Calculated properties

amorphous ZnSnO3, reaction Sn-O + NH3 → Sn-NH2 + H-O of one molecule with one Sn-O bond, at one 2.06 Å bond picked as typical, with the attacked Sn bonded to 6 O, and the leaving O to 2 Zn and 2 Sn at angles of 91°, 98° and 104° to the bond, at the transition state by r2SCAN+rVV10 (remark: a learned potential made the glass; other bonds change too; the attacked bond doesn't fully break) => Bader charge on the attacked Sn atom 2.53 e, net atomic charge of the leaving O from Bader analysis -1.30 e, Bader charge on the N atom of the molecule -1.46 e, Bader charge q(H) of the transferred atom 0.62 e